Simulation summary

Formula & System & Functional & Remark & Result \\
\hline
hydroxylated monoclinic HfO2(-111), with 2.3 terminal OH and 2.3 bridging OH per nm² & surface Hf atom (bonded to 6 O, and to O of the adsorbate; 1.6 Å below the adsorbate-free surface's top heavy atom; one of 2 alike) beside the adsorbed product of the step O-H* + Si(nPr)(OMe)3 → O-Si(nPr)(OMe)2* + MeOH, coverage 0.76 per nm² & r2SCAN ΔSCF on r2SCAN+rVV10 geometries & its lab check passed, but had no case like this; the product may have lower forms; less sure for a transition metal in a compound & binding energy offset of the hafnium 4f7/2 photoemission peak from the substrate's own peak 0.15 eV; initial-state Hf 4f7/2 chemical shift referenced to the substrate signal 0.02 eV; final-state (screening) contribution to the Hf 4f7/2 binding energy shift from the substrate line 0.13 eV \\
NH2/H-terminated Si(100)-(2×1) (one of each per dimer, all NH2 on the same side of the dimer row) & Hf atom (in C9H24HfN3; bonded to 3 N, and to 2 N of the surface) of the adsorbed product of the step N-H* + Hf(NEtMe)4 → N-Hf(NEtMe)3* + HNEtMe, coverage 0.85 per nm² & HSE06 ΔSCF on r2SCAN+rVV10 geometries & not checked against measurements; the product may have lower forms; less sure, as electrons probably drifted into a level that the hole pulls down; less sure for a transition metal in a compound & Hf 4f7/2 core-level shift (CLS) referenced to Hf coordinated by 4 N in the free Hf(NEtMe)4 molecule -0.86 eV \\
α-cristobalite SiO2(101) with 4.9 single silanols per nm² & Hf atom (in C11H13Hf; bonded to 11 C, and to O of the surface) of the adsorbed product of the step O-H* + HfCp2Me2 → O-Hf(C5H5)2Me* + CH4, coverage 0.61 per nm² & PBEsol ΔSCF on r2SCAN+rVV10 geometries & not checked against measurements; the product may have lower forms; less sure for a transition metal in a compound & core-level Hf 4f7/2 binding-energy shift (relative to Hf bonded to 12 C in gaseous HfCp2Me2) 0.47 eV \\
amorphous InGaZnO4 with 6.9 OH per nm² & Hf atom (bonded to 4 Cl, and to 2 O of the surface) of intact adsorbed HfCl4, coverage 0.86 per nm² & HSE06 ΔSCF on r2SCAN+rVV10 geometries & not checked against measurements; one small patch, and a learned potential made the glass; the surface is metastable, as it has a lower form; a bond of the surface opens; less sure for a transition metal in a compound & EB(Hf 4f7/2) − EB(Hf 4f7/2 of Hf bonded to 4 Cl in gas-phase HfCl4) -2.97 eV \\
hydroxylated alpha-phase Al2O3 (0001) with 15.3 × 10¹⁴ bridging OH groups per cm² & Hf atom (in Cl3Hf; bonded to 3 Cl, and to 3 O of the surface) of the adsorbed product of the step O-H* + HfCl4 → O-HfCl3* + HCl, coverage 0.73 per nm² & r2SCAN ΔSCF on r2SCAN+rVV10 geometries & not checked against measurements; the product may have lower forms; less sure for a transition metal in a compound & EB(Hf 4f7/2) − EB(Hf 4f7/2 of Hf bonded to 4 Cl in gas-phase HfCl4) -3.18 eV; ΔBE_initial(Hf 4f7/2) vs. Hf bonded to 4 Cl in HfCl4(g) -2.29 eV; final-state contribution to the Hf 4f7/2 core-level shift relative to Hf bonded to 4 Cl in gas-phase HfCl4 -0.89 eV \\
Ru(0001) with a quarter monolayer of atomic oxygen adsorbed at hcp hollows in a (2×2) arrangement & Hf atom (bonded to 4 Br, and to O and 2 Ru of the surface) of intact adsorbed HfBr4, coverage 0.99 per nm² & PBEsol ΔSCF on r2SCAN+rVV10 geometries & not checked against measurements; partly dissociated, with a bond stretched by over 18%; a bond of the surface opens; less sure for a transition metal in a compound & Hf 4f7/2 binding energy shift relative to Hf bonded to 4 Br in gas-phase HfBr4, with the work function of the adsorbate-free surface added -2.67 eV \\
bare β-Ga2O3(010) & Hf atom (in Cl3Hf; bonded to 3 Cl, and to 2 O of the surface) of the adsorbed product of the step HfCl4 → HfCl3* + Cl*, coverage 0.73 per nm² & r2SCAN ΔSCF on r2SCAN+rVV10 geometries & not checked against measurements; the surface is metastable, as it has a lower form; the product may have lower forms; less sure for a transition metal in a compound & EB(Hf 4f7/2) − EB(Hf 4f7/2 of Hf bonded to 4 Cl in gas-phase HfCl4) -1.28 eV; ΔBE_initial(Hf 4f7/2) vs. Hf bonded to 4 Cl in HfCl4(g) -0.22 eV; final-state contribution to the Hf 4f7/2 core-level shift relative to Hf bonded to 4 Cl in gas-phase HfCl4 -1.06 eV \\
AlN(0001) with H2O adsorbed on a quarter of the first-layer Al atoms and OH on all the others & Hf atom (in Cl3Hf; bonded to 3 Cl, and to 3 O of the surface) of reacted HfCl4 (split into Cl3Hf (on O) and Cl (with no bond to the surface)), coverage 1.00 per nm² & r2SCAN ΔSCF on r2SCAN+rVV10 geometries & not checked against measurements; the slab has an unscreened polarization field; the surface is metastable, as it has a lower form; other products may be lower; less sure for a transition metal in a compound & EB(Hf 4f7/2) − EB(Hf 4f7/2 of Hf bonded to 4 Cl in gas-phase HfCl4) -2.31 eV; ΔBE_initial(Hf 4f7/2) vs. Hf bonded to 4 Cl in HfCl4(g) -1.28 eV; final-state contribution to the Hf 4f7/2 core-level shift relative to Hf bonded to 4 Cl in gas-phase HfCl4 -1.03 eV \\
bare Rh(111) slab & Hf atom (bonded to 4 N, and to 3 Rh of the surface) of intact adsorbed Hf(NMe2)4, coverage 1.01 per nm² & r2SCAN ΔSCF on r2SCAN+rVV10 geometries & not checked against measurements; less sure for a transition metal in a compound & core-level Hf 4f7/2 binding-energy shift (relative to Hf bonded to 4 N in gaseous Hf(NMe2)4, after adding the adsorbate-free surface's work function) 0.11 eV; initial-state part of the Hf 4f7/2 shift (relative to Hf bonded to 4 N in gaseous Hf(NMe2)4, after adding the adsorbate-free surface's work function) 2.30 eV; final-state (screening) part of the Hf 4f7/2 shift (relative to Hf bonded to 4 N in gaseous Hf(NMe2)4, after adding the adsorbate-free surface's work function) -2.19 eV \\
bare Cu(111) & Hf atom (in Cl3Hf; bonded to 3 Cl, and to Cu of the surface) of the adsorbed product of the step HfCl4 → HfCl3* + Cl*, coverage 1.14 per nm² & r2SCAN ΔSCF on r2SCAN+rVV10 geometries & not checked against measurements; the product may have lower forms; less sure for a transition metal in a compound & Hf 4f7/2 binding energy shift relative to Hf bonded to 4 Cl in gas-phase HfCl4, with the work function of the adsorbate-free surface added -3.33 eV; initial-state contribution to ΔCEBE(Hf 4f7/2) w.r.t. Hf bonded to 4 Cl in an isolated HfCl4 molecule, with the work function φ of the adsorbate-free slab added -0.38 eV; core-hole relaxation component of the hafnium 4f7/2 binding energy shift relative to Hf bonded to 4 Cl in an isolated HfCl4 molecule, vacuum-aligned by adding the work function of the adsorbate-free slab -2.95 eV \\
bare W(110) slab & Hf atom (bonded to 3 N and 5 C) of intact adsorbed HfCp(NMe2)3, coverage 0.88 per nm² & RPBE ΔSCF on r2SCAN+rVV10 geometries & not checked against measurements; less sure for a transition metal in a compound & core-level Hf 4f7/2 binding-energy shift (relative to Hf bonded to 3 N and 5 C in gaseous HfCp(NMe2)3, after adding the adsorbate-free surface's work function) 0.04 eV \\
bare (-111) surface of monoclinic ZrO2 & Hf atom (in Cl2Hf; bonded to 2 Cl, and to 3 O of the surface) of the adsorbed product of the step HfCl3* → HfCl2* + Cl* (earlier: HfCl4 dissociates at its bond to Cl), coverage 0.75 per nm² & PBEsol ΔSCF on r2SCAN+rVV10 geometries & not checked against measurements; the product may have lower forms; less sure for a transition metal in a compound & EB(Hf 4f7/2) − EB(Hf 4f7/2 of Hf bonded to 4 Cl in gas-phase HfCl4) -2.31 eV \\